Calculated properties

We ran DFT-r2SCAN on Ca3Cu2Ga9 (space group Immm, orthorhombic) and found that its transverse contraction ratio is 0.20 and its AU is 0.24.